First-principles data

Crystal	Symmetry	System	Theory	Remark	Isotropic part of the ¹⁹⁷Au hyperfine tensor [MHz]	b(¹⁹⁷Au) (A∥ = A_iso + 2b) [MHz]
Si (silicon)	-	N-Au pair (N(Si)–Au(Si)), charge +1, spin 1/2, about C1 symmetry, nucleus: Au with 3 Si at 2.42 to 2.44 Å, part of the defect, 2.42 Å from the atom with the most spin	PBEsol on HSE06 geometries	transition-metal guests' couplings missed their lab check; the orbital term is left out, and may be large	-17.2	14.7
beta-silicon nitride	P6_3/m, #176	Si-site Au, charge 0, spin 1/2, about C1 symmetry, nucleus: Au with 4 N at 1.95 to 2.14 Å, part of the defect, 2.14 Å from the atom with the most spin	DD-PBE0 on HSE06 geometries	transition-metal guests' couplings missed their lab check; the ground state is unsure; the orbital term is left out, and may be large	-125	17.9